Computed values

CuNb2O6 [I41/amd] by r2SCAN -> largest atomic moment 0.63 μB, magnetisation 0.00 T, lead of parallel spins over the best other order -18.9 meV per magnetic atom
Sr5CoP4 [P-1] by r2SCAN (remark: the magnetic order is undecided) -> largest atomic moment 0.79 μB, magnetisation 0.03 T, size of the spin polarisation at Fermi level 33 %, lead of parallel spins over the best other order 1 meV per magnetic atom
K2Cu4Co2S5 [I4/mmm] by r2SCAN (remark: the magnetic order is undecided) -> largest atomic moment 2.22 μB, magnetisation 0.00 T, size of the spin polarisation at Fermi level 0.00 %, lead of parallel spins over the best other order -1 meV per magnetic atom
Ni2PdSnO5 [Pm] by r2SCAN+U+rVV10 -> largest atomic moment 1.66 μB, magnetisation 0.01 T, size of the spin polarisation at Fermi level 7 %, lead of parallel spins over the best other order -82 meV per magnetic atom
Sr2Fe2O5 [Pbcm] by r2SCAN+U -> largest atomic moment 3.90 μB, magnetisation 0.00 T, lead of parallel spins over the best other order -238 meV per magnetic atom [experimental value: Sr2Fe2O5 (Pnma): ordered moment 4.5 μB (for Fe, 77 K)]
DyNiPtO4 [P-1] by r2SCAN+U (remark: 4f moments left out) -> largest atomic moment 0.99 μB, magnetisation 0.00 T, lead of parallel spins over the best other order -61.5 meV per magnetic atom
MgMnFeS3 [P4/nmm] by r2SCAN+rVV10 -> largest atomic moment 3.57 μB, magnetisation 0.00 T, size of the spin polarisation at Fermi level 0.00 %, lead of parallel spins over the best other order -482 meV per magnetic atom
CoPd4Cu3 [Im-3m] by r2SCAN -> largest atomic moment 2.32 μB, magnetisation 0.31 T, size of the spin polarisation at Fermi level 59 %, lead of parallel spins over the best other order 45 meV per magnetic atom
ZnMo2O5 [Cm] by r2SCAN (remark: the magnetic order is undecided) -> largest atomic moment 1.03 μB, magnetisation 0.03 T, lead of parallel spins over the best other order 0.0 meV per magnetic atom
La2FeRhTe6 [P-1] by r2SCAN+rVV10 -> largest atomic moment 3.12 μB, lead of parallel spins over the best other order -93.9 meV per magnetic atom
ZrCoRh2 [P4/mmm] by PBEsol -> largest atomic moment 0.87 μB, magnetisation 0.00 T, size of the spin polarisation at Fermi level 0.00 %, lead of parallel spins over the best other order -12 meV per magnetic atom
K2NiF4-type Sr2MoO4 by r2SCAN -> largest atomic moment 0.85 μB, magnetisation 0.00 T, size of the spin polarisation at Fermi level 0.00 %, lead of parallel spins over the best other order -72 meV per magnetic atom
Co2FeRuS5 [C2/m] by r2SCAN+rVV10 -> largest atomic moment 3.31 μB, magnetisation 0.00 T, lead of parallel spins over the best other order -74 meV per magnetic atom
GdCu2InCr8S16 [R3m] by r2SCAN -> largest atomic moment 6.98 μB, magnetisation 0.00 T, lead of parallel spins over the best other order -1.4 meV per magnetic atom
LaVS4 [P-1] by r2SCAN+rVV10 (remark: the magnetic order is undecided) -> largest atomic moment 1.12 μB, magnetisation 0.09 T, size of the spin polarisation at Fermi level 19 %, lead of parallel spins over the best other order 0.0 meV per magnetic atom
SrMo2O6 [Pbcn] by r2SCAN (remark: the magnetic order is undecided) -> largest atomic moment 0.45 μB, magnetisation 0.20 T, lead of parallel spins over the best other order 0.0 meV per magnetic atom
KFe(HAsO4)(H2AsO4)2·H2O [Pc] by r2SCAN+U+rVV10 -> largest atomic moment 4.05 μB, magnetisation 0.00 T, lead of parallel spins over the best other order -2 meV per magnetic atom
BeMnAl2O6 [P21/c] by HSE06 -> largest atomic moment 2.51 μB, magnetisation 0.00 T, lead of parallel spins over the best other order -12 meV per magnetic atom
MnGa3 [P42/mnm] by r2SCAN -> largest atomic moment 2.08 μB, magnetisation 0.00 T, size of the spin polarisation at Fermi level 0.00 %, lead of parallel spins over the best other order -39 meV per magnetic atom
Gd3YHf3O11 [P1] by r2SCAN (remark: the magnetic order is undecided) -> largest atomic moment 6.86 μB, magnetisation 0.32 T, lead of parallel spins over the best other order -18 meV per magnetic atom
Mn3CoNiB5 [Cmcm] by r2SCAN -> largest atomic moment 2.39 μB, magnetisation 0.00 T, size of the spin polarisation at Fermi level 0.00 %, lead of parallel spins over the best other order -5 meV per magnetic atom
Li2Co2Pt5Ga3 [P4/nmm] by r2SCAN (remark: the magnetic order is undecided) -> largest atomic moment 2.00 μB, magnetisation 0.26 T, size of the spin polarisation at Fermi level 9 %, lead of parallel spins over the best other order 2.7 meV per magnetic atom
NaAgBiSnO6 [C2] by r2SCAN -> largest atomic moment 0.32 μB, magnetisation 0.00 T, lead of parallel spins over the best other order -37.7 meV per magnetic atom
NiPd4Se [Cmmm] by PBEsol (remark: the magnetic order is undecided) -> largest atomic moment 0.82 μB, magnetisation 0.00 T, size of the spin polarisation at Fermi level 0.00 %, lead of parallel spins over the best other order -1 meV per magnetic atom
Y4CoSi2 [I4/mmm] by r2SCAN -> largest atomic moment 1.47 μB, magnetisation 0.00 T, size of the spin polarisation at Fermi level 0.00 %, lead of parallel spins over the best other order -5 meV per magnetic atom
Ac8Ru4O19 [P-4] by r2SCAN -> largest atomic moment 1.79 μB, magnetisation 0.00 T, lead of parallel spins over the best other order -64 meV per magnetic atom
YMnInO5 [Cm] by r2SCAN+U -> largest atomic moment 2.67 μB, magnetisation 0.00 T, lead of parallel spins over the best other order -1 meV per magnetic atom
NbWO4 [I41md] by r2SCAN+U -> largest atomic moment 1.36 μB, magnetisation 0.00 T, lead of parallel spins over the best other order -12 meV per magnetic atom
LaMnO3 [P63cm] by r2SCAN+U (remark: the magnetic order is undecided) -> largest atomic moment 3.32 μB, magnetisation 0.00 T, size of the spin polarisation at Fermi level 0.00 %, lead of parallel spins over the best other order 0.0 meV per magnetic atom [experimental value: LaMnO3 (Pnma): ordered moment 3.7 μB (for Mn)]
FeSbO4 [I41md] by r2SCAN+U+rVV10 -> largest atomic moment 3.99 μB, magnetisation 0.00 T, lead of parallel spins over the best other order -105 meV per magnetic atom
Ba5GeN2 [P21/m] by r2SCAN+rVV10 (remark: the magnetic order is undecided) -> largest atomic moment 0.03 μB, magnetisation 0.02 T, size of the spin polarisation at Fermi level 7 %
Y2CuFeO5 [Pnma] by r2SCAN+U -> largest atomic moment 3.86 μB, magnetisation 0.00 T, lead of parallel spins over the best other order -135 meV per magnetic atom